{"formula": "Bi5 Y3 Zr1", "sg": "P6_3/mcm, no. 193", "xc": "r²SCAN+rVV10", "states at Fermi level with spin-orbit coupling [per eV per atom]": 0.30}
{"formula": "As1 Mg1 P1 Sn1", "sg": "Cc, no. 9", "xc": "r²SCAN+rVV10 and r²SCAN", "hole polaron mass [m_e]": 0.45}
{"formula": "Al2 Au8 Cu3", "sg": "Cmmm, no. 65", "xc": "DFT (r2SCAN)", "field gradient's asymmetry (Al)": 0.28}
{"formula": "Ca5 P2 Sb1", "sg": "I4/mcm, no. 140", "xc": "r²SCAN+rVV10", "mean electron effective mass [electron masses]": 0.58}
{"formula": "Fe2 Mn1 Si1", "sg": "P4/mmm, no. 123", "xc": "r²SCAN+SOC", "orbital moments (spins along c, Fe) [μB]": 0.045, "orbital moments (spins along c, Mn) [μB]": 0.013, "orbital moments (spins along a, Fe) [μB]": 0.050, "orbital moments (spins along a, Mn) [μB]": 0.021}
{"formula": "Fe2Pt3Ag", "sg": "P4/mmm", "xc": "r²SCAN+SOC", "orbital moments (spins along c, Fe) [μB]": 0.063, "orbital moments (spins along a, Fe) [μB]": 0.056}
{"formula": "Ce1 Cr1 O6 Sb1", "sg": "P-31c, no. 163", "xc": "r²SCAN+SOC", "orbital moments (spins along [1 0 −0.05], Ce) [μB]": -0.017, "orbital moments (spins along [1 0 −0.05], Cr) [μB]": -0.030, "orbital moments (spins along [120], Ce) [μB]": -0.026, "orbital moments (spins along [120], Cr) [μB]": -0.030}
{"formula": "α-AlF3", "sg": "R-3c, no. 167", "case": "Al self-interstitial (Al_{i}), at the allowed chemical potentials that minimize its formation energy", "xc": "r²SCAN with HSE06 band edges", "remark": "further charges may be stable", "formation energy with Fermi level in mid gap [eV]": 1.68}
{"formula": "Bi1 Cu1 O3", "sg": "Pnma, no. 62", "case": "neutral Bi vacancy defect (Vac_{Bi}), Bi-rich", "xc": "DFT (r2SCAN)", "remark": "ends as another defect, in which one Cu atom has moved into the empty site", "change of net moment [μB]": 1}
{"formula": "BaFeIrP2", "sg": "I-4m2", "xc": "DFT (r2SCAN)", "field gradient Vzz (Ir) [×10²¹ V/m²]": 15.9, "field gradient's asymmetry (Ir)": 0.06, "quadrupole coupling size (Ir) [MHz]": 315, "highest NQR line (Ir) [MHz]": 157}
{"formula": "Gd1 Rb2 S4 Y1", "sg": "P-3m1, no. 164", "xc": "r²SCAN+SOC", "magnetic anisotropy constant [MJ/m³]": 0.011, "magnetic anisotropy energy [meV per magnetic atom]": 0.015}
{"formula": "Ge1 Ir1 La1", "sg": "P6_3/mmc, no. 194", "xc": "DFT (r2SCAN)", "field gradient Vzz (Ir) [×10²¹ V/m²]": 28.1, "field gradient's asymmetry (Ir)": 0.00}
{"formula": "Au1 Ca1 In1", "sg": "P6_3/mmc, no. 194", "xc": "DFT (r2SCAN)", "field gradient Vzz (Au) [×10²¹ V/m²]": 33.0, "field gradient's asymmetry (Au)": 0.00, "quadrupole coupling size (Au) [MHz]": 437, "highest NQR line (Au) [MHz]": 218}
{"formula": "Fe1 Mn3 Sc2", "sg": "Cmcm, no. 63", "xc": "r²SCAN+SOC", "magnetic anisotropy constant [MJ/m³]": 0.45, "magnetic anisotropy energy [meV per magnetic atom]": 0.068, "magnetic anisotropy field [T]": 2.7, "magnetic hardness parameter": 1.80}
{"formula": "orthorhombic BaSiO3", "case": "calculated at 300 K", "xc": "DFT (r2SCAN)", "lattice thermal conductivity [W/(m K)]": 1.5, "isotopically pure lattice thermal conductivity [W/(m K)]": 1.6, "lattice thermal diffusivity [mm²/s]": 0.84, "heat capacity weighted anharmonic linewidth percent of frequency": 5.6}
{"formula": "Ir2 La2 Zn1", "sg": "C2/c, no. 15", "xc": "DFT (r2SCAN)", "field gradient Vzz (Ir) [×10²¹ V/m²]": -35.4, "field gradient's asymmetry (Ir)": 0.91}